LaYCN2O2 (space group P3m1); PBEsol (remark: doubtful); reciprocal of the direction-averaged inverse hole effective mass: 1.837 mₑ
CdZn3Ge2O8 (space group No. 166); BLYP; reciprocal of the direction-averaged inverse hole effective mass: 1.339 mₑ
BeCd2Zn2Te5 (space group No. 44); PBEsol; reciprocal of the direction-averaged inverse hole effective mass: 0.201 mₑ; G_VRH: 20.64 GPa; Young's modulus (Voigt–Reuss–Hill average): 54.17 GPa; Poisson's ratio (Voigt–Reuss–Hill average): 0.312; polycrystalline longitudinal elastic wave velocity v_l: 3.628 km/s
Li2BeSiSe4 (space group I-4); r2SCAN+D3(BJ); reciprocal of the direction-averaged inverse hole effective mass: 0.497 mₑ
Cs2Rb2TlBr5 (space group No. 5); HSE06 (remark: doubtful); reciprocal of the direction-averaged inverse hole effective mass: 1.502 mₑ
SnGe2SiO8 (space group No. 65); r2SCAN; reciprocal of the direction-averaged inverse hole effective mass: 1.422 mₑ
GaAl2PSb2 (space group Imm2); TM; reciprocal of the direction-averaged inverse hole effective mass: 0.196 mₑ
Cs2CaH2F2 (space group I4/mmm); r2SCAN+D3(BJ); reciprocal of the direction-averaged inverse hole effective mass: 1.321 mₑ
FrAu2CuTe2 (space group C2/m); r2SCAN; reciprocal of the direction-averaged inverse hole effective mass: 0.542 mₑ
Cu2ScAlO4 (space group No. 166), 1 + 1 superlattice; PBEsol (remark: doubtful: two programs disagree under PBEsol); reciprocal of the direction-averaged inverse hole effective mass: 1.079 mₑ
TlHgInCl6 (space group No. 149); PBEsol; reciprocal of the direction-averaged inverse hole effective mass: 0.864 mₑ; G_VRH: 5.69 GPa; Young's modulus (Voigt–Reuss–Hill average): 15.55 GPa; elastic stiffness c11: 37.16 GPa; elastic stiffness c12: 23.83 GPa
In4P3Sb (space group No. 25); MGGAC (remark: doubtful); reciprocal of the direction-averaged inverse hole effective mass: 0.378 mₑ
Cs5K3S2Se2 (space group Cm); AM05 (remark: doubtful); reciprocal of the direction-averaged inverse hole effective mass: 2.643 mₑ
GaVO4 (space group No. 227); r2SCAN+D3(BJ)-ATM; reciprocal of the direction-averaged inverse hole effective mass: 1.873 mₑ
Mg2LiInS4 (space group No. 121); LDA; reciprocal of the direction-averaged inverse hole effective mass: 0.600 mₑ
AgZn2GaS4 (space group No. 121); r2SCAN; reciprocal of the direction-averaged inverse hole effective mass: 0.602 mₑ
Ag2HgSiSeTe3 (space group No. 8); MS-B86bl; reciprocal of the direction-averaged inverse hole effective mass: 0.146 mₑ
PbYAgS2Se (space group Cmcm); r2SCAN+rVV10+SOC; reciprocal of the direction-averaged inverse hole effective mass: 1.062 mₑ
Zn2SeTe (space group No. 156); r2SCAN; reciprocal of the direction-averaged inverse hole effective mass: 0.296 mₑ
CdN6 (space group No. 5); optB88-vdW; reciprocal of the direction-averaged inverse hole effective mass: 2.143 mₑ
Na3Bi2SbTe6 (space group C2/m); r2SCAN+D3(BJ) (remark: doubtful); reciprocal of the direction-averaged inverse hole effective mass: 0.868 mₑ
NaAuBaTe2 (space group P2/c); PBEsol (remark: doubtful); reciprocal of the direction-averaged inverse hole effective mass: 0.574 mₑ
Pb3Ta2O8 (space group R-3m); PBEsol; reciprocal of the direction-averaged inverse hole effective mass: 0.914 mₑ
YLu2TaO7 (space group Cmcm); PBEsol; reciprocal of the direction-averaged inverse hole effective mass: 1.607 mₑ; G_VRH: 98.16 GPa; Young's modulus (Voigt–Reuss–Hill average): 248.7 GPa; Poisson's ratio (Voigt–Reuss–Hill average): 0.267; polycrystalline longitudinal elastic wave velocity v_l: 5.930 km/s; polycrystalline shear wave velocity: 3.345 km/s
SrCa2PbTe2Se2 (space group No. 10); r2SCAN-L (remark: doubtful); reciprocal of the direction-averaged inverse hole effective mass: 0.609 mₑ
Rb2MoF4Br2 (space group No. 139); HISS; reciprocal of the direction-averaged inverse hole effective mass: 2.243 mₑ; largest atomic spin magnetic moment: 1.238 μ_B
MgTa2O6 (space group No. 38); HISS (remark: doubtful); reciprocal of the direction-averaged inverse hole effective mass: 2.981 mₑ
CsNaPdH2 (space group No. 107); LDA (remark: doubtful: the gap is so narrow that the bands may be inverted); reciprocal of the direction-averaged inverse hole effective mass: 0.564 mₑ
AlGe3C3N (space group No. 6); LDA; reciprocal of the direction-averaged inverse hole effective mass: 0.481 mₑ; G_VRH: 153.7 GPa; Young's modulus (Voigt–Reuss–Hill average): 365.2 GPa; highest zone-center phonon frequency of the computed cell: 790.5 1/cm; Poisson's ratio (Voigt–Reuss–Hill average): 0.188; empirical-model Hv: 23.21 GPa
Cd5SSe4 (space group No. 82); PBEsol+D3(BJ); reciprocal of the direction-averaged inverse hole effective mass: 0.150 mₑ
Ga5Al3TeSe7 (space group No. 156); rVV10 (remark: doubtful: the gap is so narrow that the bands may be inverted); reciprocal of the direction-averaged inverse hole effective mass: 0.262 mₑ
Al8As7Sb (space group No. 115); PBEsol (remark: doubtful); reciprocal of the direction-averaged inverse hole effective mass: 0.234 mₑ